Calculated properties

non-crystalline In-Ga oxide of metal composition In:Ga = 1:2, O atom (bonded to 1 In and 2 Ga; 3.25 Å from the defect) at an O vacancy (charge 0; the missing O was bonded to 1 In and 2 Ga; nearest metals In at 1.7 Å, Ga at 1.8 Å, Ga at 2.8 Å, Ga at 3.1 Å and In at 3.3 Å) | HSE06 on r2SCAN geometries (remark: such values missed their lab check; a learned potential made the glass; includes a lasting rearrangement of the glass) | ¹⁷O C_Q: 6.03 MHz
C at the coincidence interface of Mo(110) with two sheets of graphene, one solute atom per 1.12 nm², matched at 16:22 surface cells, rotated by 6.2°, graphene strained by -0.1% and -2.6% | r2SCAN+rVV10 (remark: the same calculation in r2SCAN missed its lab check; an idealized interface, with no sites tried inside the graphene; may not be fully relaxed) | W_sep(with solute) − W_sep(clean) per solute atom (Rice-Wang, solute on the graphene fracture surface): 6.49 eV | change in the work of separation per unit interface area, solute segregated to the graphene fracture surface: 0.93 J/m^2
amorphous In-Ga oxide (In:Ga = 2:1), In atom (bonded to 6 O; 3.78 Å from the defect) at interstitial H (charge -1; as a hydroxyl; nearest metals Ga at 2.5 Å, In at 2.6 Å, In at 2.7 Å, Ga at 2.8 Å and In at 3.5 Å) | r2SCAN (remark: such values missed their lab check, which had only other elements; a learned potential made the glass; it may ionize in a larger cell; metals trap two of the electrons, and in HSE06 such forms are almost never as stable as charge +1) | nuclear quadrupole interaction constant C_Q(¹¹⁵In): -160 MHz | EFG tensor asymmetry: 0.40
the reaction AlH(CH3)2* → AlH(CH3)* + CH3* on Al-terminated RuAl(100) precovered with 2.5 Me-amd per nm², 1.61 nm² cell, Me-amd: N,N'-dimethylacetamidinate | optB88-vdW//rev-vdW-DF2 (remark: this method puts whole depositions too far uphill) | ΔrE for separately adsorbed species: 0.08 eV
wurtzite-structured Al0.67Sc0.33N(0001) thin film with ruthenium (0001) top and bottom electrodes shorted together, 8 cation planes thick, ordered alloy with zigzag chains of the rarer cation, hcp Ru strained to fit the film, abrupt single-domain model, with 2/3 N added for each outermost cation at its top interface, polarized toward the top interface, planes counted from the interface that the polarization points away from | r2SCAN+rVV10 (remark: not checked against measurements) | layer-projected DOS at the Fermi energy, cation layer 1: 0.025 per eV per cation | layer-projected DOS at the Fermi energy, cation layer 2: 0.0026 per eV per cation | layer-projected DOS at the Fermi energy, cation layer 3: 0.00032 per eV per cation | layer-projected DOS at the Fermi energy, cation layer 4: 5.4e-05 per eV per cation | layer-projected DOS at the Fermi energy, cation layer 5: 6.3e-05 per eV per cation | layer-projected DOS at the Fermi energy, cation layer 6: 0.00033 per eV per cation
antipolar orthorhombic (Pbca) ZrO2 with Al on 12.5% of the cation sites and compensating vacancies on 3.12% of the O sites, with the dopants filling adjacent cation planes in turn, normal to the polar phase's a axis, Zr28Al4O62 cell at its equilibrium lattice parameters | r2SCAN+rVV10 | average Bader charge of Al: 2.59 e | average Bader charge of Zr: 2.69 e | average Bader charge of O: -1.38 e
Ru(CH2CHCHCH2)(CO)3* → Ru(CH2CHCHCH)(CO)3* + H* on Ru(0001) already carrying 1.9 × 10¹⁴ CH2CHCHCH2/cm², A = 1.59 nm² | harmonic transition-state theory on RPBE//rev-vdW-DF2 (remark: may be too fast, as any rise to the separated fragments isn't counted) | log10(reaction probability per collision from the gas) at 300 °C, site blocking by the layer ignored: -0.2
amorphous GeS2, reaction Ge-S + NH3 → Ge-NH2 + H-S of one molecule with one Ge-S bond, at one 2.21 Å bond picked as typical, with the attacked Ge bonded to 4 S, and the leaving S to 2 Ge at an angle of 99° to the bond | PBE0-D3(BJ) on r2SCAN+rVV10 geometries (remark: barely checked against measurements; a learned potential made the glass; probably about 0.2 eV too low, to judge by coupled cluster on molecules) | ΔE‡ (relative to the separated gas molecule and glass): 1.15 eV | reaction barrier measured from the molecule's most stable state beside the bond: 1.78 eV
4H-SiC, point defect Al(C), 4H, hexagonal C site, q=+4, 1 unpaired e⁻, Al in a vacancy–interstitial-like position, 1·10²⁰ defects per cm³, free-carrier scattering neglected, orientation average | r2SCAN + T-matrix and Boltzmann transport (remark: this method missed its lab check on dopants that give free carriers; the defect's scattering is probably a little low; leaves out scattering by the defect's spin or reorientation; rough, as its electronic state depends on the k-points) | κph at T = 200 K: 196 W/(m·K) | κph at T = 400 K: 98.0 W/(m·K) | κph at T = 600 K: 70.7 W/(m·K)
Si-I, S(Si)–Au(Si) pair, μ_tot(q = +1) = 2 μB, μ_tot(q = 0) = 1 μB | DD-r2SCAN (remark: the spin is unsure; such values missed their lab check) | vertical emission energy for radiative electron capture at charge state +1: 0.48 eV | vertical photoionization energy for electron emission from charge state 0: 0.79 eV | vertical transition energy for radiative hole capture, initial charge state 0: 0.36 eV | optical ionization energy (vertical) for hole detrapping from charge +1: 0.67 eV
hydroxylated α-Al2O3(0001), with 15.3 bridging OH per nm², band of the O-H stretch of hydrogen-bonded OH bonded to two Al and Zn (the higher in wavenumber of 2 such; one mode per cell) at the reacting site after the step O-SiMe3* + ZnEt2 → O-ZnEt* + SiMe3Et (earlier: SiMe3(NMe2) binds at O-H and loses NMe2 as HNMe2), 1.4 nm² cell | r2SCAN+rVV10 (remark: such values missed their lab check in r2SCAN+rVV10; the product may have lower forms; rough for a hydrogen-bonded group) | fundamental frequency in the Morse oscillator model: 3358 cm^-1
lone Cr adatom on stepped Al(111) at the B step (triangular microfacet) | r2SCAN+rVV10 (remark: this method missed its lab check on metal adatoms; one such structure, met by chance) | adsorption energy relative to the gas-phase atom after incorporation into or restructuring of the surface: -3.321 eV
transition state for conversion of Ta(CH3O)5 and N2H4 into Ta(NH2NH)(CH3O)4 and CH3OH by homogeneous vapor-phase protonolysis, singlet PES | ωB97X-D3(BJ) | H-O distance (forming bond): 1.12 Å | Mayer bond order of the forming H-O bond: 0.59
polar orthorhombic ZrO2 (space group 29) with cation-site Gd at 12.5% and compensating O vacancies on 3.12% of the O sublattice, εxx = εyy = 0% referred to the polar phase's (111) plane, this phase's own lowest-energy orientation, one SQS realization, Zr28Gd4O62 | r2SCAN+rVV10 | average Bader charge of Gd: 2.21 e | average Bader charge of Zr: 2.68 e | average Bader charge of O: -1.35 e
hafnon (HfSiO4), V(O)–La(Hf) pair, charge 0, spin 1/2, about Cs symmetry, nucleus: O with 1 Si at 1.64 Å and 2 Hf at 2.11 to 2.32 Å, 3.29 Å from the atom with the most spin, mean of 2 alike | PBEsol on HSE06 geometries (remark: this charge is never the stable one; the sign means little, as η is near 1) | eQV_zz/h at the ¹⁷O nucleus: -2.75 MHz
reaction H2O2* → 2 OH* on Ir(111) precovered with 1.9 (MeCp) per nm², A = 1.61 nm² | rev-vdW-DF2 (remark: this method missed its lab check on clean surfaces' barriers; any barrier to entering the layer is left out; no saddle was found on the path) | highest energy on the proposed pathway, relative to the vapour-phase reactant: -0.70 eV
unfunctionalized GaN(10-10), ordered monolayer of the amine C12H27N (R-NH2 → RNH2*, R = dodecyl), 3.04 molecules/nm², 1 per cell | r2SCAN+rVV10 on rev-vdW-DF2 geometries (remark: this kind of calculation missed its lab check; such changes were mostly too negative; protons moved, so the layer isn't quite the equation's product) | ΔΦ (vacuum level shift, no band bending): -0.69 eV
substitutional zinc (Zn_Hf) near the interface in an amorphous HfO2-on-InGa3Zn2O8 stack, both layers amorphous, distance to interface 1 = 1.7 Å, in a-HfO2, O coordination number 6 | HSE06 (remark: one site in one model; involves a charge at which the stack's own anions bond to each other; not converged with the cell's size; this method missed its lab check) | E(0/-2) − EV, with EV of amorphous InGa3Zn2O8: 2.15 eV | conduction band minimum of amorphous InGa3Zn2O8 minus the (0/-2) charge transition level: 0.71 eV | E(0/-2) − EV, with EV of amorphous HfO2: 1.60 eV | conduction band minimum of amorphous HfO2 minus the (0/-2) charge transition level: 3.95 eV
CH3CH(CH3)NH2 on Co/Si-terminated CoSi2(110) | detailed balance with unit sticking on RPBE//rev-vdW-DF2 (remark: the same calculation in rev-vdW-DF2 missed its lab check on binding energies) | log10 of the desorption rate constant in s⁻¹ at 200 °C: 12.1 | log10 of the desorption rate constant in s⁻¹ at 300 °C: 12.9 | log10 of the desorption rate constant in s⁻¹ at 400 °C: 13.4
non-crystalline Ga-Zn oxide of metal composition Ga:Zn = 1:2, O atom (neighbours Zn at 1.80 Å (which has 3 O), Ga at 1.89 Å (4 O), Zn at 1.99 Å (5 O), Zn at 2.16 Å (4 O); 3.59 Å from the defect) at an O vacancy (charge +2; the missing O was bonded to 1 Ga and 3 Zn; nearest metals Zn at 2.5 Å, Zn at 2.7 Å, Zn at 2.8 Å, Zn at 2.9 Å and Ga at 3.0 Å), 1 eV broadening applied, energy calibrant: measured ZnO peak | r2SCAN with half a core hole (remark: not checked against measurements; a learned potential made the glass; includes a lasting rearrangement of the glass) | σ_peak (O K-edge absorption, 1st of 3 peaks): 1.08 Mb | O K-edge XAS peak cross-section (peak 2 of 3): 1.08 Mb | photoabsorption cross-section σ at the 3rd of 3 O K-edge peaks: 0.43 Mb
pre-reactive complex of the abstraction Zn(CH3)2 + NH2 → Zn(CH2)(CH3) + NH3 in the gas phase, 2S+1 = 2 | r2SCAN-D4//ωB97X-D3(BJ) (remark: not checked against measurements) | enthalpy relative to the separated reactants at 298 K: -65.8 kJ/mol
fluorinated anatase TiO2(101), with 10.3 F per nm², reaction Ti* + 4 F* + 2 SiI4(g) → Ti vacancy + TiF2I2(g) + 2 SiFI3(g) at a top Ti atom (originally bonded to 4 O and 2 F), 1.16 nm² cell | RPBE//r2SCAN+rVV10 (remark: r2SCAN+rVV10 missed its lab check on which materials etch) | overall reaction energy, normalized per atom removed: 0.89 eV
a-In–Ga–Zn–O with cation ratio In:Ga:Zn = 2:1:2, O atom (bonded to 3 In; 3.34 Å from the defect) at an O vacancy (charge +2; the missing O was bonded to 2 In and 1 Ga; nearest metals Ga at 2.0 Å, In at 2.2 Å, In at 2.5 Å, Ga at 3.3 Å and Zn at 3.6 Å) | r2SCAN (remark: not checked against measurements; a learned potential made the glass; includes a lasting rearrangement of the glass; without the cell's charged background, about 0.2 eV higher per unit of positive charge; with the core hole its sign may differ) | initial-state O 1s core-level binding energy shift relative to the O average in the defect-free film: 0.07 eV | O 1s BE shift (initial state only, same atom, defective minus pristine): 0.40 eV
free-standing SLG, one impact of a neutral 25 eV Cl atom, incident at 90° to the surface plane, undeflected path 1.10 Å from one C and 1.11 Å from a second, both in the topmost layer, target temperature 0 K, depth increasing inward from the highest host atom | r2SCAN molecular dynamics (remark: one trajectory, not a mean) | depth z of the projectile 0.8 fs into the simulation: -3.26 Å | depth z of the projectile 6 fs into the simulation: -2.63 Å | depth z of the projectile 11.3 fs into the simulation: -2.01 Å | depth z of the projectile 17.7 fs into the simulation: -1.33 Å | depth z of the projectile 23.3 fs into the simulation: -0.88 Å | depth z of the projectile 26.9 fs into the simulation: -0.70 Å
gaseous Co(iPr-amd)2, name: bis(N,N'-diisopropylacetamidinato)cobalt | B2GP-PLYP-D3(BJ)//ωB97X-D3(BJ) (remark: not checked against measurements; the double hybrid and the other functionals disagree; spin-contaminated; an electronic state is unsure; the ion is at best metastable) | EA_adiab: -1.03 eV | VDE of the anion: -0.37 eV
wet chemical oxidation of the In-P bond in InP (cluster model In(OH)2(H2O)-PH2) by aqueous H2O2, 1 M etchant, +4 explicit H2O, multi-step oxidation | r2SCAN-D4/SMD//B3LYP-D4 (remark: this method missed its lab check; includes the metal's uptake of water; the metal may hold too few waters) | Gibbs free energy of the product complex relative to the separated reactants at 25 °C: -433.3 kJ/mol
a free-standing (010) film of 6 cation layers cut from polar orthorhombic (Pca21) Hf0.5Zr0.5O2, polar axis c, Hf and Zr in alternate planes, 2×1 cell, bare, doped with 2 N for O and 1 O vacancy per 53 Å² cell, dopants in the second cation layer | LDA on r2SCAN+rVV10 geometries (remark: not checked against measurements) | N dopant formation energy with NH3 as the source and H2O as the sink: 2.621 eV per N | vacuum-level offset of the doped film minus that of the undoped film (dopant-side face relative to the opposite face): -0.29 eV
F/Au(111) with 10.3 F atoms nm⁻² adsorbed on the originally clean surface, removal of one surface atom as AuF3(g), cell area 0.87 nm² | rev-vdW-DF2//r2SCAN+rVV10 (remark: not checked against measurements; a rebuilt layer, which a real surface needn't reach; an upper bound) | lowest removal energy found among the sites, with any ligands supplied by the surface: 2.72 eV
Al8SbAs7 in F-43m, interstitial O, an ordered alloy | DD-RSH-CAM (remark: this charge state isn't settled) | shortest O–Al separation, defect charge +2: 1.81 Å
wurtzite Al0.67Sc0.33N(0001) capacitor with short-circuited Mo(110) electrodes, 8 cation planes thick, ordered alloy with zigzag chains of the rarer cation, at +2% biaxial strain, bcc Mo strained to fit the film, abrupt single-domain model, at the interface that the polarization points toward | r2SCAN+rVV10 (remark: not checked against measurements; the electrode is strained by up to 5.7%) | Sc(film)–Mo(electrode) contacts per unit interface area: 17.4 per nm² | shortest distance from a film scandium atom to an electrode molybdenum atom: 2.73 Å | average length of interfacial contacts between Sc atoms of the film and Mo atoms of the electrode: 3.50 Å
gas-phase dissociation VCl3(NHtBu)⁺ → VCl2(NHtBu) + Cl⁺ | ωB97M-V//ωB97X-D3(BJ) (remark: not checked against measurements; the double hybrid and the other functionals disagree; the ion is at best metastable) | ΔE of dissociation at 0 K: 7.53 eV
loss of isopropyl from gas-phase Zr(iPr)Cl3 to give ZrCl3 | CCSD(T)//ωB97X-D3(BJ) (remark: not checked against measurements) | energy required to break the bond at T = 0 K: 2.75 eV